[r2SCAN+rVV10] orthorhombic Mg2CdSe3 (Cmc21): G = 16 GPa, Young's modulus of elasticity = 43 GPa
[r2SCAN+rVV10] cubic ordered InSb0.0625As0.9375 (I-43m): G = 28 GPa, Young's modulus of elasticity = 72 GPa